DFT results

compound	system	method	electronic density of states near the Fermi level (within about 0.2 eV) [states/eV per atom]	energy relative to the unstrained structure [meV per atom]	average in-plane stress (tensile positive) [N/m]
ZrSnSe<sub>4</sub>	sheet, ε<sub>biax</sub> = +0.8% in plane	LDA	0.208	1.143	0.587